At the PET-OMAD-S (machine-learned potential) level, ZrAl2Ga (I4/mmm) shows a second-order elastic constant C44 of 75.95 GPa, a ν_VRH of 0.200, an isotropic aggregate VP of 6.202 km/s, a speed of sound (shear waves, polycrystal) of 3.796 km/s and a Debye temperature derived from elastic moduli of 483.3 K. At the PET-MAD-S 1.6 (machine-learned potential) level, CsAcTe2 (P63/mmc) shows a second-order elastic constant C44 of 15.22 GPa, a ν_VRH of 0.233, an isotropic aggregate VP of 2.768 km/s, a speed of sound (shear waves, polycrystal) of 1.632 km/s and a Debye temperature derived from elastic moduli of 150.9 K. According to MACE-MPA-0 (machine-learned potential), TiPt6Pd (P4/mmm, No. 123) has a second-order elastic constant C44 of 108.6 GPa, a ν_VRH of 0.345, an isotropic aggregate VP of 4.420 km/s, a speed of sound (shear waves, polycrystal) of 2.148 km/s and a Debye temperature derived from elastic moduli of 288.5 K. According to PET-MAD-S 1.6 (machine-learned potential), V4B2SnGe (P-6m2, No. 187) has a second-order elastic constant C44 of 148.3 GPa, a ν_VRH of 0.209, an isotropic aggregate VP of 6.636 km/s, a speed of sound (shear waves, polycrystal) of 4.023 km/s and a Debye temperature derived from elastic moduli of 561.9 K. At the MACE-MPA-0 (machine-learned potential) level, Ti5Ru3 (P4/mmm) shows a second-order elastic constant C44 of 64.83 GPa, a ν_VRH of 0.308, an isotropic aggregate VP of 6.316 km/s, a speed of sound (shear waves, polycrystal) of 3.325 km/s and a Debye temperature derived from elastic moduli of 449.1 K. At the MACE-MPA-0+D3(BJ) (machine-learned potential) level, Ba3SeO6 (R-3) shows a second-order elastic constant C44 of 30.76 GPa, a ν_VRH of 0.390, an isotropic aggregate VP of 4.542 km/s, a speed of sound (shear waves, polycrystal) of 1.929 km/s and a Debye temperature derived from elastic moduli of 256.9 K. At the PET-OMAD-S (machine-learned potential) level, Ga4Al2N3P3 (P3m1, No. 156) shows a second-order elastic constant C44 of 48.38 GPa, a ν_VRH of 0.289, a Vickers hardness (empirical model) of 8.356 GPa, an isotropic aggregate VP of 6.596 km/s, a speed of sound (shear waves, polycrystal) of 3.592 km/s and a Debye temperature derived from elastic moduli of 482.7 K. According to MACE-MPA-0 (machine-learned potential), Sr2Cd2SiGe (P4mm, No. 99) has a second-order elastic constant C44 of 23.12 GPa, a ν_VRH of 0.275, an isotropic aggregate VP of 3.779 km/s, a speed of sound (shear waves, polycrystal) of 2.106 km/s and a Debye temperature derived from elastic moduli of 234.1 K. According to Stillinger-Weber (force field), Cd6S3SeTe2 (P3m1) has a second-order elastic constant C44 of 27.19 GPa, a ν_VRH of 0.266, an isotropic aggregate VP of 4.049 km/s, a speed of sound (shear waves, polycrystal) of 2.286 km/s and a Debye temperature derived from elastic moduli of 249.0 K. At the EAM (force field) level, Ti2WCu6 (P6/mmm, No. 191) shows a second-order elastic constant C44 of 28.02 GPa, a ν_VRH of 0.328, an isotropic aggregate VP of 4.640 km/s, a speed of sound (shear waves, polycrystal) of 2.347 km/s and a Debye temperature derived from elastic moduli of 326.2 K. At the PET-OMat-S (machine-learned potential) level, GeNb2GaSb2 (P-4m2, No. 115) shows a second-order elastic constant C44 of 83.58 GPa, a ν_VRH of 0.249, an isotropic aggregate VP of 5.018 km/s, a speed of sound (shear waves, polycrystal) of 2.902 km/s and a Debye temperature derived from elastic moduli of 356.4 K. At the HSE06 level, Sr2Au (Fm-3m, No. 225) shows a second-order elastic constant C44 of 1.57 GPa and a ν_VRH of 0.387. According to SevenNet-0 (machine-learned potential), TaV2C2 (R-3m, No. 166) has a second-order elastic constant C44 of 90.88 GPa, a ν_VRH of 0.335, an isotropic aggregate VP of 6.179 km/s, a speed of sound (shear waves, polycrystal) of 3.076 km/s and a Debye temperature derived from elastic moduli of 457.8 K. According to SevenNet-0 (machine-learned potential), Ga7AlN5As3 (P3m1, No. 156) has a second-order elastic constant C44 of 27.17 GPa, a ν_VRH of 0.354, a Vickers hardness (empirical model) of 3.296 GPa, an isotropic aggregate VP of 4.265 km/s, a speed of sound (shear waves, polycrystal) of 2.025 km/s and a Debye temperature derived from elastic moduli of 270.4 K. According to PET-OMAD-S (machine-learned potential), MgCuZn2 (P4/mmm, No. 123) has a second-order elastic constant C44 of 67.64 GPa, a ν_VRH of 0.326, an isotropic aggregate VP of 4.375 km/s, a speed of sound (shear waves, polycrystal) of 2.224 km/s and a Debye temperature derived from elastic moduli of 304.8 K. According to PET-OMAD-S+D3(BJ) (machine-learned potential), Ba4MgTe5 (R-3m, No. 166) has a second-order elastic constant C44 of 30.69 GPa, a ν_VRH of 0.289, an isotropic aggregate VP of 3.378 km/s, a speed of sound (shear waves, polycrystal) of 1.839 km/s and a Debye temperature derived from elastic moduli of 184.1 K. At the PET-OMat-S (machine-learned potential) level, SrZn3 (R-3m, No. 166) shows a second-order elastic constant C44 of 11.93 GPa, a ν_VRH of 0.264, an isotropic aggregate VP of 3.649 km/s, a speed of sound (shear waves, polycrystal) of 2.067 km/s and a Debye temperature derived from elastic moduli of 239.2 K. According to PET-MAD-S 1.6 (machine-learned potential), InGaAl4Sb6 (P3m1, No. 156) has a second-order elastic constant C44 of 20.65 GPa, a ν_VRH of 0.276, a Vickers hardness (empirical model) of 3.950 GPa, an isotropic aggregate VP of 4.251 km/s, a speed of sound (shear waves, polycrystal) of 2.365 km/s and a Debye temperature derived from elastic moduli of 251.6 K. According to PET-OMAD-S (machine-learned potential), PdAu2In (P4/mmm, No. 123) has a second-order elastic constant C44 of 38.19 GPa, a ν_VRH of 0.404, an isotropic aggregate VP of 3.511 km/s, a speed of sound (shear waves, polycrystal) of 1.411 km/s and a Debye temperature derived from elastic moduli of 185.3 K. At the SevenNet-0 (machine-learned potential) level, Nb2CoIr3 (R-3m, No. 166) shows a second-order elastic constant C44 of 52.94 GPa, a ν_VRH of 0.398, an isotropic aggregate VP of 4.747 km/s, a speed of sound (shear waves, polycrystal) of 1.952 km/s and a Debye temperature derived from elastic moduli of 266.1 K. According to MACE-MPA-0 (machine-learned potential), BaCa2Al (P4/mmm, No. 123) has a second-order elastic constant C44 of 14.49 GPa, a ν_VRH of 0.229, an isotropic aggregate VP of 3.620 km/s, a speed of sound (shear waves, polycrystal) of 2.147 km/s and a Debye temperature derived from elastic moduli of 211.6 K. According to PET-MAD-S 1.6+D3(BJ) (machine-learned potential), Cd2Hg3STe4 (R3m, No. 160) has a second-order elastic constant C44 of 7.17 GPa, a ν_VRH of 0.393, an isotropic aggregate VP of 2.863 km/s, a speed of sound (shear waves, polycrystal) of 1.203 km/s and a Debye temperature derived from elastic moduli of 126.6 K. At the MACE-MPA-0 (machine-learned potential) level, YPt5As (P4/mmm, No. 123) shows a second-order elastic constant C44 of 51.37 GPa, a ν_VRH of 0.366, an isotropic aggregate VP of 4.033 km/s, a speed of sound (shear waves, polycrystal) of 1.853 km/s and a Debye temperature derived from elastic moduli of 240.0 K. At the MACE-MPA-0 (machine-learned potential) level, VCoSi (P-62m, No. 189) shows a second-order elastic constant C44 of 144.8 GPa, a ν_VRH of 0.309, an isotropic aggregate VP of 7.024 km/s, a speed of sound (shear waves, polycrystal) of 3.691 km/s and a Debye temperature derived from elastic moduli of 536.6 K.